{"compound": "diamond-cubic germanium", "space_group": "Fd-3m, cubic", "system": "tungsten on a lattice site, at the measured lattice, charge 0, spin 1, about Td symmetry, nucleus: Ge with 4 Ge at 2.45 Å, 4.03 Å from the atom with the most spin, mean of 12 alike", "method": "PBEsol on HSE06 geometries", "remark": "the isotropic part lacks core polarization", "isotropic hyperfine coupling A_iso of the ⁷³Ge nucleus [MHz]": -8.75, "uniaxial part (A∥ − A_iso)/2 of the Ge-73 hyperfine tensor [MHz]": -0.46}